Calculations on PtNi₃ [I4/mmm] with PBE yield a calculated E_gap of 0.0 eV. Calculations on RaSrSnO4 [P4/nmm] with r2SCAN yield a calculated smallest direct gap of 3.54 eV. With r2SCAN, we obtain for FeTaB₃ [Cmcm] a calculated density of 10.22 g/cm³, a cohesive energy per atom of 6.77 eV per atom and an electronic density of states at the Fermi level N(EF) of 0.29 per eV per atom. With r2SCAN, we obtain for InBiCs₂Br₆ [I4/m] a ΔHf of -1.4 eV per atom.